DFT results

Crystal, Space group, System, Theory, Remark, Result
a-Ga-Zn-O (cation ratio Ga:Zn = 1:2), -, metal with a share of the trapped electrons at interstitial H (charge -1; with two electrons trapped on metals), HSE06 on r2SCAN geometries, such values missed their lab check; a learned potential made the glass; some sites may ionize in a larger cell; some sites aren't minima in HSE06; most sites include a lasting rearrangement of the glass; most sites are probably less stable than at charge +1, size of the quadrupole coupling C_Q of ⁷¹Ga (mean over 18 sites where that is Ga) 22.7 MHz; size of the quadrupole coupling C_Q of ⁷¹Ga (lowest of 18 sites where that is Ga) 13.1 MHz; size of the quadrupole coupling C_Q of ⁷¹Ga (highest of 18 sites where that is Ga) 32.6 MHz; scatter (1σ) of the size of the quadrupole coupling C_Q of ⁷¹Ga (over 18 sites where that is Ga) 4.9 MHz
H solute at the Σ9 (114)[1-10] STGB in fcc Cu, -, areal solute density 0.92 atoms/nm², RPBE, the same calculation in r2SCAN missed its lab check; a lower structure may exist, segregation energy from its most stable site in bulk Cu (negative if bound) (most stable site) -0.08 eV
cubic boron arsenide, "F-43m, #216", Bi_B, r2SCAN with HSE06 band edges, "spin-orbit coupling matters here, and is left out", transition level above valence band (+2/+1) 0.60 eV; transition level below conduction band (+2/+1) 1.23 eV; transition level above valence band (+1/0) 1.13 eV; transition level below conduction band (+1/0) 0.70 eV
a-In-Ga-O (cation ratio In:Ga = 1:2), -, "O atom (bonded to 3 Ga; 3.70 Å from the defect) at interstitial H (charge -1; as a hydroxyl; nearest metals Ga at 2.4 Å, Ga at 2.6 Å, In at 2.6 Å, Ga at 2.7 Å and In at 3.0 Å)", r2SCAN meta-GGA, "such values missed their lab check; a learned potential made the glass; metals trap two of the electrons, and in HSE06 such forms are almost never as stable as charge +1", quadrupole coupling C_Q of ¹⁷O 6.12 MHz; field-gradient asymmetry η 0.22
"amorphous mixed oxide of indium, gallium and zinc in the atomic proportions 2:3:1", -, "Ga atom (bonded to 4 O; 2.40 Å from the defect) at an O vacancy (charge +2; the missing O was bonded to 1 In, 2 Ga and 1 Zn; nearest metals In at 2.0 Å, Ga at 2.0 Å, Zn at 2.2 Å, Ga at 2.4 Å and Ga at 3.4 Å)", LAK on r2SCAN geometries, "such values missed their lab check; a learned potential made the glass; includes a lasting rearrangement of the glass; the sign means little, as η is near 1", quadrupole coupling C_Q of ⁷¹Ga -10.6 MHz
amorphous form of Ga2O3, -, "O atom (bonded to 3 Ga; 3.65 Å from the defect) at an O vacancy (charge 0; the missing O was bonded to 3 Ga; nearest metals Ga at 2.1 Å, Ga at 2.1 Å, Ga at 2.3 Å, Ga at 3.0 Å and Ga at 3.2 Å)", LAK on r2SCAN geometries, such values missed their lab check; a learned potential made the glass, quadrupole coupling C_Q of ¹⁷O 4.23 MHz
hexagonal molybdenum monocarbide, "P-6m2, #187", Zn_i migration, optB86b-vdW on r2SCAN geometries, not checked against measurements, migration barrier (within the (001) plane) 1.93 eV; upper bound on the migration barrier (in all three dimensions) 4.82 eV; solution energy at the highest saddle (against bulk Zn) 8.57 eV
amorphous Zn2SiO4 network, -, "reaction Si-O + NH3 → Si-NH2 + H-O of one molecule with one Si-O bond, for cleavage of one typical Si–O bond of length 1.63 Å, Si center bound to 4 O, departing O bound to 1 Si and 2 Zn, angles at O of 124° and 129° to the bond", r2SCAN+rVV10, "barely checked against measurements; a learned potential made the glass; other bonds change too; probably about 0.2 eV too low, to judge by coupled cluster on molecules; the search is unsure in glasses with a metal; includes the molecule's move from another atom, where it may react more easily; the attacked bond doesn't fully break", activation barrier (from the molecule's lowest state beside the bond) 1.66 eV